Compound, Symmetry, Case, Functional, Electron affinity [eV]
CsHIF7, "P-1, No. 2", "(010) slab, 15.5 Å slab", PBEsol, 3.70
Ga3Al2P5, C2, "(100) surface, 17.2 Å film", r2SCAN, 3.59
ordered NiSe1.5S0.5, "C2/m, No. 12", "isolated sheet, 1-layer", MS0, 4.93
Sc2Zn2O5 (scandium zinc oxide), "P-3m1, No. 164", "(10-10) slab, 8.3 Å slab", HISS, 3.10
cadmium oxide, "P6_3/m, No. 176", "(10-10) slab, 19.7 Å slab", HSE06, 4.34
Ga3Al2PSb4, R3m, "(11-20) surface, 6.4 Å film", r2SCAN, 4.76
Ag2MgSiS4, "I-42m, No. 121", "(100) slab, 13.7 Å slab", r2SCAN, 4.84
ordered Ga0.2Al0.8P0.2As0.8, "Imm2, No. 44", "(100) slab, 8.0 Å slab", HSE06, 3.97
GaS2, P-1, "sheet, 3 layers", MGGAC, 3.62
ordered Hf0.8Zr0.2S0.8Se1.2, "Cm, No. 8", "isolated sheet, 2 monolayers", rVV10, 5.23
Ga2SeS, Pm, "sheet, 1 layer", LDA, 3.96
ordered Cd0.4Hg0.6S0.2Te0.8, "Cm, No. 8", "(010) slab, 9.0 Å slab", PBEsol, 4.22
LaFI2, "P6_3/mmc, No. 194", "isolated sheet, 2 monolayers", HSE06+D3, 3.36
ordered In0.25Al0.75As, "P3m1, No. 156", "(11-20) slab, 4.1 Å slab", HLE16, 4.10
ordered PbS0.2Te0.8, "R-3m, No. 166", "(11-20) slab, 4.5 Å slab", HSE06, 3.28
silver selenate, "Fddd, No. 70", "(001) slab, 12.5 Å slab", r2SCAN+D3(BJ), 5.40